formula  space group  observed  theory  result
triclinic C14H13N3O2  P-1  -  r2SCAN+rVV10 shifted to the HSE06 gap  refractive index extrapolated to infinite wavelength 1.74; ε_inf 3.01; n at 589 nm 1.78; long-wavelength refractive-index anisotropy 0.217; birefringence Δn at 589 nm 0.231; constringence 26
monoclinic CsHfS3  C2/c  -  r2SCAN+rVV10 shifted to the HSE06 gap  refractive index extrapolated to infinite wavelength 2.22; ε_inf 4.94; n at 589 nm 2.36; long-wavelength refractive-index anisotropy 0.173; birefringence Δn at 589 nm 0.251; optical absorption edge at 1 μm⁻¹ (direct transitions only) 2.78 eV
Ca3OSe2  C2/c  -  r2SCAN shifted to the HSE06 gap  refractive index extrapolated to infinite wavelength 2.14; ε_inf 4.57; n at 589 nm 2.23; long-wavelength refractive-index anisotropy 0.037; birefringence Δn at 589 nm 0.048; constringence 17
C3H9AlCl3P  P21/m  -  r2SCAN+rVV10 shifted to the HSE06 gap  refractive index extrapolated to infinite wavelength 1.65; ε_inf 2.71; n at 589 nm 1.67; long-wavelength refractive-index anisotropy 0.016; birefringence Δn at 589 nm 0.016; constringence 48
LiCaCrF6  P-31c  -  r2SCAN+U shifted to the HSE06 gap  refractive index extrapolated to infinite wavelength 1.47; ε_inf 2.17; n at 589 nm 1.48; long-wavelength refractive-index anisotropy 0.006; birefringence Δn at 589 nm 0.006; constringence 80
TlCdAsBr6  P312  -  r2SCAN+rVV10 shifted to the HSE06 gap  refractive index extrapolated to infinite wavelength 2.24; ε_inf 5.02; n at 589 nm 2.40; long-wavelength refractive-index anisotropy 0.014; birefringence Δn at 589 nm 0.018; constringence 9.5
monoclinic TlYCrBr6  C2  -  r2SCAN+U+rVV10 shifted to the HSE06 gap  refractive index extrapolated to infinite wavelength 1.87; ε_inf 3.52; n at 589 nm 1.92; long-wavelength refractive-index anisotropy 0.032; birefringence Δn at 589 nm 0.036; constringence 23
orthorhombic LiBaLuSe3  Cmcm  -  r2SCAN+rVV10 shifted to the HSE06 gap  refractive index extrapolated to infinite wavelength 2.41; ε_inf 5.79; n at 589 nm 2.55; long-wavelength refractive-index anisotropy 0.059; birefringence Δn at 589 nm 0.086; optical absorption edge at 1 μm⁻¹ (direct transitions only) 2.88 eV
orthorhombic KLiThS3  Cmcm  -  r2SCAN+rVV10 shifted to the HSE06 gap  refractive index extrapolated to infinite wavelength 2.18; ε_inf 4.74; n at 589 nm 2.28; long-wavelength refractive-index anisotropy 0.168; birefringence Δn at 589 nm 0.200; constringence 16
orthorhombic NiTeO4  Imma  -  r2SCAN+U shifted to the HSE06 gap  refractive index extrapolated to infinite wavelength 1.91; ε_inf 3.65; n at 589 nm 1.96; long-wavelength refractive-index anisotropy 0.101; birefringence Δn at 589 nm 0.111; constringence 28
triclinic (C6H8N2)(C6Br2F4)  P-1  -  r2SCAN+rVV10 shifted to the HSE06 gap  refractive index extrapolated to infinite wavelength 1.75; ε_inf 3.05; n at 589 nm 1.79; long-wavelength refractive-index anisotropy 0.296; birefringence Δn at 589 nm 0.325; constringence 26
monoclinic Rb2PbZn2Se4  C2/m  -  r2SCAN+rVV10 shifted to the HSE06 gap  refractive index extrapolated to infinite wavelength 2.46; ε_inf 6.05; n at 589 nm 2.67; long-wavelength refractive-index anisotropy 0.098; birefringence Δn at 589 nm 0.130; optical absorption edge at 1 μm⁻¹ (direct transitions only) 2.72 eV
monoclinic KH3P2O6  P21/c  -  r2SCAN shifted to the HSE06 gap  refractive index extrapolated to infinite wavelength 1.56; ε_inf 2.42; n at 589 nm 1.57; long-wavelength refractive-index anisotropy 0.037; birefringence Δn at 589 nm 0.038; constringence 63
trigonal Sn2VF6  P-3m1  -  r2SCAN+U shifted to the HSE06 gap  refractive index extrapolated to infinite wavelength 1.80; ε_inf 3.23; n at 589 nm 1.88; long-wavelength refractive-index anisotropy 0.132; birefringence Δn at 589 nm 0.186; optical absorption edge at 1 μm⁻¹ (direct transitions only) 2.31 eV
CuMoO4  Cmcm  -  r2SCAN shifted to the HSE06 gap  refractive index extrapolated to infinite wavelength 2.04; ε_inf 4.17; n at 589 nm 2.09; long-wavelength refractive-index anisotropy 0.099; birefringence Δn at 589 nm 0.109; constringence 31
Na2BiNpO6  P21/c  -  r2SCAN shifted to the HSE06 gap with spin–orbit coupling  refractive index extrapolated to infinite wavelength 2.42; ε_inf 5.85; n at 589 nm 2.64; long-wavelength refractive-index anisotropy 0.019; birefringence Δn at 589 nm 0.123; optical absorption edge at 1 μm⁻¹ (direct transitions only) 1.72 eV
triclinic C15H15MnN4O5  P-1  -  r2SCAN+rVV10 shifted to the HSE06 gap  refractive index extrapolated to infinite wavelength 1.75; ε_inf 3.06; n at 589 nm 1.79; long-wavelength refractive-index anisotropy 0.136; birefringence Δn at 589 nm 0.146; constringence 27
orthorhombic CsPaIrO6  Imma  -  r2SCAN shifted to the HSE06 gap  refractive index extrapolated to infinite wavelength 2.62; ε_inf 6.86; n at 589 nm 3.00; long-wavelength refractive-index anisotropy 0.549; birefringence Δn at 589 nm 1.023; optical absorption edge at 1 μm⁻¹ (direct transitions only) 1.79 eV
monoclinic K3CeCr2O8  Cm  -  r2SCAN+U shifted to the HSE06 gap  refractive index extrapolated to infinite wavelength 2.13; ε_inf 4.54; n at 589 nm 2.07; long-wavelength refractive-index anisotropy 0.068; birefringence Δn at 589 nm 0.373; optical absorption edge at 1 μm⁻¹ (direct transitions only) 1.74 eV
triclinic Zr2ON2  P1  -  r2SCAN shifted to the HSE06 gap  refractive index extrapolated to infinite wavelength 2.57; ε_inf 6.59; n at 589 nm 2.70; long-wavelength refractive-index anisotropy 0.034; birefringence Δn at 589 nm 0.043; constringence 16
monoclinic KOsBr6  C2/c  -  r2SCAN+rVV10 shifted to the HSE06 gap  refractive index extrapolated to infinite wavelength 2.44; ε_inf 5.95; n at 589 nm 2.85; long-wavelength refractive-index anisotropy 0.182; birefringence Δn at 589 nm 0.382; optical absorption edge at 1 μm⁻¹ (direct transitions only) 1.67 eV
orthorhombic Tl2GeO3  Cmc21  -  r2SCAN+rVV10 shifted to the HSE06 gap  refractive index extrapolated to infinite wavelength 2.27; ε_inf 5.14; n at 589 nm 2.39; long-wavelength refractive-index anisotropy 0.032; birefringence Δn at 589 nm 0.037; constringence 13
orthorhombic LiBiHfS4  Imma  -  r2SCAN shifted to the HSE06 gap  refractive index extrapolated to infinite wavelength 2.73; ε_inf 7.46; n at 589 nm 3.04; long-wavelength refractive-index anisotropy 0.077; birefringence Δn at 589 nm 0.148; optical absorption edge at 1 μm⁻¹ (direct transitions only) 2.69 eV
orthorhombic mercury dibromide  Cmc21  refractive index 1.879 (at 589 nm, least principal value)  r2SCAN+rVV10 shifted to the HSE06 gap  refractive index extrapolated to infinite wavelength 2.09; ε_inf 4.35; n at 589 nm 2.17; long-wavelength refractive-index anisotropy 0.234; birefringence Δn at 589 nm 0.264; constringence 18